Computed values

Calculations on Ni in place of one Cu atom 3.7 Å below the Cu(110) surface with rev-vdW-DF2 (remark: this method missed its lab check on pure metals) yield a substitution energy E_sub (Ni from FM bulk Ni, Cu to bulk Cu) of -0.05 eV.
Calculations on Si in place of one Rh atom in the top plane of the Rh(100) surface with rev-vdW-DF2 (remark: this method missed its lab check on pure metals) yield a substitution energy of Si for Rh relative to bulk Si and bulk Rh of -1.78 eV and an impurity segregation energy, E(this site) − E(same site type 3.7 Å deep) of -0.69 eV.